{"compound": "baddeleyite-type HfO₂", "system": "As substituting for Hf (AsHf), total magnetic moment 1 μB for q = -2 and 0 μB for q = -3", "method": "r2SCAN meta-GGA", "remark": "one charge is never the lowest (negative U); the same atoms are lower as another defect; such energies were too low in their lab check", "vertical absorption energy for exciting an electron from the defect at charge -3 to the conduction band [eV]": 1.46}